Simulation summary

Within Stillinger-Weber (force field), ordered CdSe0.5Te0.5 (space group R3m, no. 160) (biaxially strained by -1.5% in the (0001) plane) is found to have a frequency of the lowest Γ-point optical mode (negative values denote imaginary frequencies) of 62.75 cm⁻¹.
L12 NiAu3 was studied in DFT-r2SCAN, where its frequency of the lowest Γ-point optical mode (negative values denote imaginary frequencies) equals 83.86 cm⁻¹.
An ultrathin sheet of Se2 Ti1 (in-plane strain: -1.5%, biaxial) was studied in DFT-r2SCAN, where its frequency of the lowest Γ-point optical mode (negative values denote imaginary frequencies) equals 129.6 cm⁻¹.
Within DFT-PBEsol, Al2PSb (space group R3m) is found to have a frequency of the lowest Γ-point optical mode (negative values denote imaginary frequencies) of 69.22 cm⁻¹.
Within Stillinger-Weber (force field), ordered Hg0.8Zn0.2Te (space group I-4m2, no. 119) is found to have a frequency of the lowest Γ-point optical mode (negative values denote imaginary frequencies) of 28.87 cm⁻¹.
Within PET-OMAD-S (machine-learned potential), ordered Ga0.5Al0.5N (space group P3m1, no. 156) (biaxially strained by -0.8% in the (0001) plane) is found to have a frequency of the lowest Γ-point optical mode (negative values denote imaginary frequencies) of 171.1 cm⁻¹.
Within PET-OMat-S+D3(BJ) (machine-learned potential), ordered In0.5Ga0.5S (space group P-6m2, no. 187) is found to have a frequency of the lowest Γ-point optical mode (negative values denote imaginary frequencies) of 29.29 cm⁻¹.
MgZn4S5 (space group R3m) (+3% biaxial strain in the (0001) plane) was studied in DFT-PBE, where its frequency of the lowest Γ-point optical mode (negative values denote imaginary frequencies) equals 45.12 cm⁻¹, its average high-frequency dielectric constant equals 5.563 and its mean long-wavelength refractive index equals 2.359.
Within DFT-r2SCAN, ordered Hf0.25Ti0.75 (space group P4/mmm, no. 123) (+6.75% [110]/[001] shear strain) is found to have a frequency of the lowest Γ-point optical mode (negative values denote imaginary frequencies) of 102.0 cm⁻¹.
Hf1 O4 Sn1 (space group Cmmm, no. 65) was studied in PET-MAD-S 1.6+D3(BJ) (machine-learned potential), where its frequency of the lowest Γ-point optical mode (negative values denote imaginary frequencies) equals 114.5 cm⁻¹.
Within revPBE, Ge1 Si5 (space group Imm2, no. 44) (+3% axial strain in the [001] direction) is found to have a frequency of the lowest Γ-point optical mode (negative values denote imaginary frequencies) of 119.9 cm⁻¹.
Within SevenNet-l3i5 (machine-learned potential), Ge2 O8 Pb1 Si1 (space group P2, no. 3) is found to have a frequency of the lowest Γ-point optical mode (negative values denote imaginary frequencies) of 116.8 cm⁻¹.
CsCl-type MgAu (biaxially strained by +3% in the (111) plane) was studied in DFT-r2SCAN, where its frequency of the lowest Γ-point optical mode (negative values denote imaginary frequencies) equals 162.8 cm⁻¹.
Within DFT-PBE, perovskite KTaO3 (biaxially strained by +2% in the (001) plane) is found to have a frequency of the lowest Γ-point optical mode (negative values denote imaginary frequencies) of -211.8 cm⁻¹.
Within rev-vdW-DF2, Br3 Si1 (space group C2/m, no. 12) is found to have a frequency of the lowest Γ-point optical mode (negative values denote imaginary frequencies) of 22.86 cm⁻¹.
Within MACE-MPA-0 (machine-learned potential), CdGeSeTe (space group R3m) is found to have a frequency of the lowest Γ-point optical mode (negative values denote imaginary frequencies) of 36.94 cm⁻¹.